Computed values

formula & system & functional & remark & result \\
\hline
free pair of neutral oxygen and bismuth atoms & lowest electronic state found, head-on collision, by centre-of-mass energy & scalar-relativistic r2SCAN & not checked against measurements & r$_{min}$ at 300 eV 0.731 Å; r$_{min}$ at 1000 eV 0.511 Å; r$_{min}$ at 3000 eV 0.343 Å \\
free pair of neutral copper and rubidium atoms & lowest electronic state found, head-on collision, by centre-of-mass energy & scalar-relativistic CCSD(T) & not checked against measurements & r$_{min}$ at 1 eV 1.965 Å; r$_{min}$ at 3 eV 1.790 Å; r$_{min}$ at 10 eV 1.538 Å; r$_{min}$ at 30 eV 1.292 Å; r$_{min}$ at 100 eV 1.023 Å; r$_{min}$ at 300 eV 0.805 Å \\
free pair of neutral boron and chlorine atoms & lowest electronic state found, head-on collision, by centre-of-mass energy & scalar-relativistic r2SCAN & not checked against measurements & r$_{min}$ at 1 eV 1.243 Å; r$_{min}$ at 3 eV 1.200 Å; r$_{min}$ at 10 eV 1.097 Å; r$_{min}$ at 30 eV 0.941 Å; r$_{min}$ at 100 eV 0.704 Å; r$_{min}$ at 300 eV 0.4694 Å \\
free pair of neutral argon and selenium atoms & lowest electronic state found, head-on collision, by centre-of-mass energy & scalar-relativistic CCSD(T) & not checked against measurements & r$_{min}$ at 1 eV 2.454 Å; r$_{min}$ at 3 eV 1.912 Å; r$_{min}$ at 10 eV 1.586 Å; r$_{min}$ at 30 eV 1.322 Å; r$_{min}$ at 100 eV 1.036 Å; r$_{min}$ at 300 eV 0.765 Å \\
free pair of neutral strontium and barium atoms & lowest electronic state found, head-on collision, by centre-of-mass energy & scalar-relativistic LDA & not checked against measurements & r$_{min}$ at 1 eV 2.751 Å; r$_{min}$ at 3 eV 2.340 Å; r$_{min}$ at 10 eV 1.966 Å; r$_{min}$ at 30 eV 1.634 Å; r$_{min}$ at 100 eV 1.277 Å; r$_{min}$ at 300 eV 0.972 Å \\
an isolated pair of neutral Rh and Te atoms & lowest electronic state found, head-on collision, by centre-of-mass energy & scalar-relativistic MP2 & not checked against measurements & r$_{min}$ at 1 eV 1.848 Å; r$_{min}$ at 30 eV 1.466 Å; r$_{min}$ at 100 eV 1.218 Å \\
free pair of neutral tungsten and bismuth atoms & lowest electronic state found, head-on collision, by centre-of-mass energy & scalar-relativistic PBE0 & not checked against measurements & r$_{min}$ at 300 eV 1.041 Å; r$_{min}$ at 1000 eV 0.789 Å; r$_{min}$ at 3000 eV 0.594 Å \\
an isolated pair of neutral Zn and I atoms & lowest electronic state found, head-on collision, by centre-of-mass energy & scalar-relativistic ωB97M-V & not checked against measurements & r$_{min}$ at 1000 eV 0.645 Å; r$_{min}$ at 3000 eV 0.4604 Å \\
free pair of neutral lithium and technetium atoms & lowest electronic state found, head-on collision, by centre-of-mass energy & scalar-relativistic ωB97M-V & not checked against measurements & r$_{min}$ at 1000 eV 0.3183 Å; r$_{min}$ at 3000 eV 0.1842 Å \\
free pair of neutral strontium and bismuth atoms & lowest electronic state found, head-on collision, by centre-of-mass energy & scalar-relativistic Hartree-Fock & not checked against measurements & r$_{min}$ at 1000 eV 0.740 Å; r$_{min}$ at 3000 eV 0.534 Å \\
an isolated pair of neutral O and Rb atoms & lowest electronic state found, head-on collision, by centre-of-mass energy & scalar-relativistic Hartree-Fock & not checked against measurements & r$_{min}$ at 1000 eV 0.4248 Å; r$_{min}$ at 3000 eV 0.275 Å \\
free pair of neutral aluminum and gold atoms & lowest electronic state found, head-on collision, by centre-of-mass energy & scalar-relativistic r2SCAN & not checked against measurements & r$_{min}$ at 1000 eV 0.568 Å; r$_{min}$ at 3000 eV 0.3952 Å \\
free pair of neutral chlorine and molybdenum atoms & lowest electronic state found, head-on collision, by centre-of-mass energy & scalar-relativistic ωB97M-V & not checked against measurements & r$_{min}$ at 1000 eV 0.547 Å; r$_{min}$ at 3000 eV 0.3744 Å \\
an isolated pair of neutral Mg and Zn atoms & lowest electronic state found, head-on collision, by centre-of-mass energy & scalar-relativistic MP2 & not checked against measurements & r$_{min}$ at 1000 eV 0.4461 Å; r$_{min}$ at 3000 eV 0.2946 Å \\
free pair of neutral chlorine and krypton atoms & lowest electronic state found, head-on collision, by centre-of-mass energy & scalar-relativistic ωB97M-V & not checked against measurements & r$_{min}$ at 1000 eV 0.531 Å; r$_{min}$ at 3000 eV 0.3546 Å \\
free pair of neutral krypton and thallium atoms & lowest electronic state found, head-on collision, by centre-of-mass energy & scalar-relativistic r2SCAN & not checked against measurements & r$_{min}$ at 300 eV 0.970 Å; r$_{min}$ at 1000 eV 0.718 Å; r$_{min}$ at 3000 eV 0.522 Å \\
free pair of neutral titanium and antimony atoms & lowest electronic state found, head-on collision, by centre-of-mass energy & scalar-relativistic LDA & not checked against measurements & r$_{min}$ at 1000 eV 0.607 Å; r$_{min}$ at 3000 eV 0.422 Å \\
free pair of neutral beryllium and indium atoms & lowest electronic state found, head-on collision, by centre-of-mass energy & scalar-relativistic CCSD(T) & not checked against measurements & r$_{min}$ at 1000 eV 0.3658 Å; r$_{min}$ at 3000 eV 0.228 Å \\
free pair of neutral helium and beryllium atoms & lowest electronic state found, head-on collision, by centre-of-mass energy & scalar-relativistic MP2 & not checked against measurements & r$_{min}$ at 1 eV 1.727 Å; r$_{min}$ at 3 eV 1.146 Å; r$_{min}$ at 10 eV 0.791 Å; r$_{min}$ at 30 eV 0.564 Å; r$_{min}$ at 100 eV 0.3466 Å; r$_{min}$ at 300 eV 0.1828 Å \\
free pair of neutral molybdenum and tungsten atoms & lowest electronic state found, head-on collision, by centre-of-mass energy & scalar-relativistic r2SCAN & not checked against measurements & r$_{min}$ at 300 eV 0.936 Å; r$_{min}$ at 1000 eV 0.710 Å; r$_{min}$ at 3000 eV 0.523 Å \\
an isolated pair of neutral P and Cs atoms & lowest electronic state found, head-on collision, by centre-of-mass energy & scalar-relativistic CCSD(T) & not checked against measurements & r$_{min}$ at 1 eV 2.237 Å; r$_{min}$ at 3 eV 1.997 Å; r$_{min}$ at 10 eV 1.714 Å; r$_{min}$ at 30 eV 1.447 Å; r$_{min}$ at 100 eV 1.134 Å; r$_{min}$ at 300 eV 0.836 Å \\
free pair of neutral lithium and chromium atoms & lowest electronic state found, head-on collision, by centre-of-mass energy & scalar-relativistic MP2 & not checked against measurements; less sure, as one determinant describes the pair poorly & r$_{min}$ at 1 eV 1.785 Å; r$_{min}$ at 3 eV 1.513 Å \\
free pair of neutral beryllium and bismuth atoms & lowest electronic state found, head-on collision, by centre-of-mass energy & scalar-relativistic r2SCAN & not checked against measurements & r$_{min}$ at 300 eV 0.627 Å; r$_{min}$ at 1000 eV 0.4103 Å; r$_{min}$ at 3000 eV 0.2619 Å \\
free pair of neutral chromium and selenium atoms & lowest electronic state found, head-on collision, by centre-of-mass energy & scalar-relativistic PBE0 & not checked against measurements & r$_{min}$ at 1000 eV 0.547 Å; r$_{min}$ at 3000 eV 0.3841 Å \\